Computed values

wurtzite AlN [P6$_3$mc], Ge$_{Al}$–Li$_{Al}$ complex, charge 0, spin 1/2, about Cs symmetry, nucleus: Al with 4 N at 1.89 to 1.90 Å, 2.82 Å from the atom with the most spin / r2SCAN on HSE06 geometries / aluminum-27 nuclear quadrupole coupling eQV_zz/h: 1.80 MHz / integrated spin magnetization in the atom's Voronoi volume: -0.003 electrons
sapphire (Al$_2$O$_3$), Si$_{Al}$–Si$_{Al}$ complex, charge -1, spin 1/2, about C3 symmetry, nucleus: Al with 6 O at 1.89 to 1.97 Å, 2.85 Å from the atom with the most spin / r2SCAN on HSE06 geometries (remark: this charge is never the stable one) / aluminum-27 nuclear quadrupole coupling eQV_zz/h: 1.04 MHz / integrated spin magnetization in the atom's Voronoi volume: 0.045 electrons